Simulation summary

r2SCAN+U gives rhombohedral Zn₂FeRh₃O₈ (space group R3̄m) (at 600 kelvin) a median mean free path (MFP) of heat-conducting phonons of 64 nm, a median v_g (heat carriers) of 3.1 km/s and a τ_median of heat-conducting phonons of 18 ps.